{"compound": "atomic O adsorbed on bare α-quartz SiO2(0001), closed by siloxane bridges", "system": "coverage 0.70 per nm²", "method": "r2SCAN+rVV10", "remark": "not checked against measurements", "binding energy to the surface (negative if bound) [eV]": -0.11, "energy of adsorption from half an isolated O2 molecule [eV]": 2.72}
{"compound": "a-InGaZnO4 obtained at a quenching rate of 3 K ps⁻¹", "system": "Zn atom (neighbours O at 1.93, 1.99, 2.02 and 2.03 Å; nearest metal Zn at 3.03 Å; 2.16 Å from the defect) at an O vacancy (charge +2; the missing O was bonded to 2 Ga and 2 Zn; nearest metals Ga at 2.1 Å, Zn at 2.2 Å, Zn at 2.3 Å, Ga at 2.3 Å and In at 3.4 Å)", "method": "r²SCAN", "remark": "not checked against measurements; a learned potential made the glass; without the cell's charged background, about 0.2 eV higher per unit of positive charge; with the core hole its sign may differ", "Zn 1s BE shift (initial state only) vs. mean Zn BE of the defect-free film [eV]": 0.34, "initial-state Zn 1s core-level binding energy shift relative to the same atom in the defect-free structure [eV]": 0.77}
{"compound": "m-HfO2", "system": "indium on the hafnium site next to the oxygen vacancy, on the O site with 3 Hf neighbours at a mean 2.08 Å, net spin 0 μB at charge -1 and 1 μB at charge -2", "method": "HSE", "mass-weighted displacement ΔQ between charge states -1 and -2 [amu^½ Å]": 2.35, "largest shift in atomic position between the relaxed -1 and -2 charge states [Å]": 0.14}
{"compound": "cyclo[C(CHCH)CH(O)CHCHCHCH]* → cyclo[C(CHC)CH(O)CHCHCHCH]* + H* on Ru(10-15)", "method": "harmonic transition-state theory on optB88-vdW//rev-vdW-DF2", "remark": "the same calculation in rev-vdW-DF2 missed its lab check on barriers", "log10(k_1/s⁻¹), forward step, T = 200 °C": 13.0, "log10(k_1/s⁻¹), forward step, T = 300 °C": 13.1, "log10(k_1/s⁻¹), forward step, T = 400 °C": 13.1, "common logarithm of the rate constant of the back reaction in s⁻¹ per site, at 300 °C and unit coverages": 5.5}
{"compound": "a-InZnO (In:Zn = 1:1)", "system": "In atom (bonded to 5 O and 1 H; to 6 O without the defect; 1.98 Å from the defect) at an O vacancy holding two H (charge 0; as two H on metals; the missing O was bonded to 4 In; nearest metals In at 2.1 Å, In at 2.1 Å, In at 2.3 Å, In at 2.5 Å and In at 3.5 Å)", "method": "r²SCAN", "remark": "not checked against measurements; a learned potential made the glass; includes a lasting rearrangement of the glass; with the core hole its sign may differ", "In 1s BE shift (initial state only) vs. mean In BE of the defect-free film [eV]": 0.37, "initial-state In 1s core-level binding energy shift relative to the same atom in the defect-free structure [eV]": 0.34}
{"compound": "Si", "system": "interstitial rhenium atom, in its lowest form at each charge", "method": "DD-r2SCAN", "relaxation volume in charge state +1 with the Fermi level at the valence band maximum [Å3]": 1.9, "ΔV_rel (q = +1, E_F = E_C) [Å3]": -0.8, "sensitivity of the defect formation energy to biaxial tensile strain in the (001) plane, charge state +1, electron chemical potential at the VBM [meV/%]": -15, "rate of change of formation energy with axial tensile strain, stress applied along [110] only, charge +1, electron chemical potential at the valence band maximum [meV/%]": -7}
{"compound": "reaction MoO2Cl2(g) + H2O(g) → Mo(s) + 3/2 O2(g) + 2 HCl(g)", "method": "CCSD(T) with measured sublimation enthalpies", "Δ_rH(298 K) [eV]": 6.94}
{"compound": "Pt(MeCp)Me3 adsorbed on fluorinated α-Al2O3(0001), with 15.3 bridging F per nm²", "system": "coverage 0.73 per nm², intact", "method": "r2SCAN+rVV10", "distortion energy of the surface on adsorption [eV]": 0.00, "E(adsorbate in adsorbed geometry) − E(relaxed free adsorbate) [eV]": 0.02, "interaction energy of the strained adsorbate and surface in the distortion/interaction analysis [eV]": -0.48, "nonlocal correlation contribution to the adsorption energy (dispersion) [eV]": -0.41}